First-principles data

PBE+D3(BJ) run on WMoS2Se2 [P-6m2] finished: hole mass (harmonic mean over directions) = 0.753 m_e, shear modulus (Hill average) = 46.17 GPa, Young's modulus (Hill average) = 110.6 GPa, elastic constant C11 = 218.5 GPa, elastic constant C12 = 45.54 GPa
EAM (force field) run on MoSi2-type TaNi2, under 10 GPa pressure (remark: doubtful: it relaxed to a cell whose proportions differ from the given one's by over 8%) finished: lowest optical phonon at the zone centre (negative if imaginary) = 187.9 cm⁻¹